rigid-ion Morse (force field) gives Zn2MgO3 in Cmc21 (-3% biaxial strain in the (001) plane) an energy relative to the unstrained cell of 12.53 meV/atom and a mean in-plane stress, positive in tension of -5.974 GPa.

PET-OMat-S (machine-learned potential) gives Zn5STe4 in R3m (+2.4% biaxial strain in the (0001) plane, other dimensions held) an energy relative to the unstrained cell of 10.31 meV/atom and a mean in-plane stress, positive in tension of 2.337 GPa.